Crystal & Case & Method & Remark & C_Q(⁶⁷Zn) [MHz] & Asymmetry parameter η of the electric field gradient tensor \\
\hline
InGaZnO$_4$ in a low-density amorphous state at 4.75 g/cm³ & Zn atom (bonded to 4 O at 1.89 to 2.21 Å), defect-free, quenched sample 1 & DFT-r2SCAN & such values missed their lab check; a learned potential made the glass; the sign means little, as η is near 1 & 27.7 & 0.94 \\